Calculated properties

unsupported 6-cation-layer HfO2 (111) slab cleaved from the monoclinic P21/c phase, bare, 1 Al_Hf + 1 H_i per 49 Å² cell, dopants in the surface cation layer by r2SCAN+rVV10 (remark: not checked against measurements) -> mean change on doping in the bond vectors of cation layer 1 (counted from the face near the dopants) 0.32 Å, mean change on doping in the bond vectors of cation layer 2 (counted from the face near the dopants) 0.08 Å, mean change on doping in the bond vectors of cation layer 3 (counted from the face near the dopants) 0.01 Å, mean change on doping in the bond vectors of cation layer 4 (counted from the face near the dopants) 0.01 Å, mean change on doping in the bond vectors of cation layer 5 (counted from the face near the dopants) 0.01 Å, mean change on doping in the bond vectors of cation layer 6 (counted from the face near the dopants) 0.00 Å
a free-standing (001) film of 6 cation layers cut from polar orthorhombic (Pca21) Hf0.5Zr0.5O2, polar axis c, Hf and Zr in alternate planes, 1×2 cell, with 2 × (OH⁻ added on the positive face and H⁺ added on the negative face), doped with 2 Y for Hf and 1 O vacancy per 53 Å² cell, dopants in the middle layers by r2SCAN+rVV10 (remark: not checked against measurements; the doped film is only metastable; includes a lasting rearrangement of the host) -> mean change on doping in the bond vectors of cation layer 1 (counted from the polarization's positive face) 0.04 Å, mean change on doping in the bond vectors of cation layer 2 (counted from the polarization's positive face) 0.07 Å, mean change on doping in the bond vectors of cation layer 3 (counted from the polarization's positive face) 0.19 Å, mean change on doping in the bond vectors of cation layer 4 (counted from the polarization's positive face) 0.36 Å, mean change on doping in the bond vectors of cation layer 5 (counted from the polarization's positive face) 0.49 Å, mean change on doping in the bond vectors of cation layer 6 (counted from the polarization's positive face) 0.48 Å
freestanding (101)-oriented tetragonal ZrO2 (P42/nmc) thin film with a thickness of 6 cation layers, both faces clean, 1 O vacancy and 2 substitutional Gd (Zr site, mid-film) per 45 Å² cell, (hkl) in the 3.6 × 3.6 × 5.2 Å setting by r2SCAN+rVV10 (remark: not checked against measurements; the doped film is only metastable) -> mean change on doping in the bond vectors of cation layer 1 (counted from the surface, mean of both faces) 0.14 Å, mean change on doping in the bond vectors of cation layer 2 (counted from the surface, mean of both faces) 0.14 Å, mean change on doping in the bond vectors of cation layer 3 (counted from the surface, mean of both faces) 0.36 Å
unsupported 6-cation-layer HfO2 (001) slab cleaved from the monoclinic P21/c phase, 2×1 cell, bare, Nb–N codoped (1 Nb for Hf, 1 N for O) per 53 Å² cell, dopants in the second cation layer by r2SCAN+rVV10 (remark: not checked against measurements) -> mean change on doping in the bond vectors of cation layer 1 (counted from the face near the dopants) 0.05 Å, mean change on doping in the bond vectors of cation layer 2 (counted from the face near the dopants) 0.09 Å, mean change on doping in the bond vectors of cation layer 3 (counted from the face near the dopants) 0.04 Å, mean change on doping in the bond vectors of cation layer 4 (counted from the face near the dopants) 0.01 Å, mean change on doping in the bond vectors of cation layer 5 (counted from the face near the dopants) 0.01 Å, mean change on doping in the bond vectors of cation layer 6 (counted from the face near the dopants) 0.00 Å
free-standing (010) slab of polar orthorhombic (Pca21) HfO2 with 6 cation layers, polar axis c, 2×1 cell, bare, doped with 1 La for Hf and 1 interstitial H per 53 Å² cell, dopants in the second cation layer at the face with the higher vacuum level before doping by r2SCAN+rVV10 (remark: not checked against measurements) -> mean change on doping in the bond vectors of cation layer 1 (counted from the face with the higher vacuum level before doping) 0.18 Å, mean change on doping in the bond vectors of cation layer 2 (counted from the face with the higher vacuum level before doping) 0.19 Å, mean change on doping in the bond vectors of cation layer 3 (counted from the face with the higher vacuum level before doping) 0.09 Å, mean change on doping in the bond vectors of cation layer 4 (counted from the face with the higher vacuum level before doping) 0.03 Å, mean change on doping in the bond vectors of cation layer 5 (counted from the face with the higher vacuum level before doping) 0.02 Å, mean change on doping in the bond vectors of cation layer 6 (counted from the face with the higher vacuum level before doping) 0.01 Å